First-principles data

4H-SiC, S_C–Cᵢ center, 4H polytype, charge +1, spin 1/2, on the hexagonal site of C, about C1 symmetry, nucleus: C with 1 C at 1.42 Å and 2 Si at 1.73 to 1.97 Å, part of the defect and with the most spin | PBEsol on HSE06 geometries | isotropic HFCC for ¹³C: 28.1 MHz | axial component b of the carbon-13 hyperfine tensor (A∥ = a + 2b): 41.2 MHz | ∫(ρ↑ − ρ↓) dV over the atom's Voronoi cell: 0.453 electrons
C in Fd-3m, Ti on C's site, charge +1, spin 1/2, about C1 symmetry, nucleus: C with 3 C at 1.46 to 1.53 Å and 1 Ti at 1.81 Å, 1.81 Å from the atom with the most spin, the lower in isotropic coupling's size of 2 such | PBEsol on HSE06 geometries | isotropic HFCC for ¹³C: 5.63 MHz | axial component b of the carbon-13 hyperfine tensor (A∥ = a + 2b): 11.5 MHz | ∫(ρ↑ − ρ↓) dV over the atom's Voronoi cell: 0.088 electrons